Computed values

compound	symmetry	system	method	volume [Å³ per atom]
SrNi2Si2	I4/mmm	-3.6% biaxial strain in the (001) plane	r2SCAN	16.4
Ti3InC	Cmmm	-	LDA	14.9